Calculated properties

According to DFT (r2SCAN), WNiIr2 [I4/mmm] has a product of resistivity and electron mean free path along the least favourable axis of 9.15 ×10⁻¹⁶ Ω m² and a spin polarisation of the current of 3 %.
At the DFT (r2SCAN) level, Ni7GaSi2 [I4/mmm] shows a product of resistivity and electron mean free path along the least favourable axis of 19.1 ×10⁻¹⁶ Ω m².
At the DFT (r2SCAN) level, CaFe2Ga2C [P4/mmm] shows a product of resistivity and electron mean free path along the least favourable axis of 33.2 ×10⁻¹⁶ Ω m².
At the r²SCAN+U level, Sr6CrRu2O12 [C2/m] shows a product of resistivity and electron mean free path along the least favourable axis of 217 ×10⁻¹⁶ Ω m² and a spin polarisation of the current of -100 %.
At the DFT (r2SCAN) level, Sc3CoSi2 [Pnma] shows a product of resistivity and electron mean free path along the least favourable axis of 61.8 ×10⁻¹⁶ Ω m² and a spin polarisation of the current of -17 %.
At the DFT (r2SCAN) level, Ta4Nb3W2 [C2/m] shows a product of resistivity and electron mean free path along the least favourable axis of 7.49 ×10⁻¹⁶ Ω m².
According to DFT (r2SCAN), Mg8Pd2Sn [C2/m] has a product of resistivity and electron mean free path along the least favourable axis of 21.8 ×10⁻¹⁶ Ω m².
At the DFT (r2SCAN) level, TiPdZn [P-3m1] shows a product of resistivity and electron mean free path along the least favourable axis of 25.8 ×10⁻¹⁶ Ω m².
According to r²SCAN+rVV10, Mn3RhTe8 [R-3m] has a product of resistivity and electron mean free path along the least favourable axis of 42.4 ×10⁻¹⁶ Ω m² and a spin polarisation of the current of 44 %.
At the DFT (r2SCAN) level, CaAuGaAl [C2/m] shows a product of resistivity and electron mean free path along the least favourable axis of 24.1 ×10⁻¹⁶ Ω m².
At the DFT (r2SCAN) level, Zr4C2AsS [P-6m2] shows a product of resistivity and electron mean free path along the least favourable axis of 49.3 ×10⁻¹⁶ Ω m².
At the DFT (r2SCAN) level, Nb2N [Pnnm] shows a product of resistivity and electron mean free path along the least favourable axis of 12.0 ×10⁻¹⁶ Ω m².
According to DFT (r2SCAN), NiRh2Zn [I-4m2] has a product of resistivity and electron mean free path along the least favourable axis of 18.5 ×10⁻¹⁶ Ω m².
According to DFT (r2SCAN), La2Ru2Ga2B [C2/m] has a product of resistivity and electron mean free path along the least favourable axis of 26.2 ×10⁻¹⁶ Ω m².
According to DFT (r2SCAN), Ca2Pt2AsP [Pmc2_1] has a product of resistivity and electron mean free path along the least favourable axis of 246 ×10⁻¹⁶ Ω m².
At the DFT (r2SCAN) level, V3MnFe [C2/m] shows a product of resistivity and electron mean free path along the least favourable axis of 10.9 ×10⁻¹⁶ Ω m² and a spin polarisation of the current of -54 %.